First-principles data

Task: estimate the transition-state theory on HSE06-D3(BJ)//r2SCAN+rVV10 result for the reaction C2H3O2* + H2O → AcOH + OH* at a full inhibitor layer of acetic acid (bound by AcOH + OH* → C2H3O2* + H2O; 3.4 per nm²) on non-crystalline SiO$_{2}$ with 4.1 surface OH groups per square nanometer (1.45 nm² periodic slab, gas held at 10 Pa) (remark: r2SCAN+rVV10 missed its lab check on layers' densities and losses; one patch of a glass that a learned potential made; the loss may only thin the layer; the saddle covers only part of the step; the slab has a lower form).
Answer: log10 of net reaction events per site per second at 150 °C, disregarding competing reactions -0.3, log10 of net reaction events per site per second at 250 °C, disregarding competing reactions -0.3, log10 of net reaction events per site per second at 350 °C, disregarding competing reactions -0.2 and log10 of net reaction events per site per second at 450 °C, disregarding competing reactions -0.1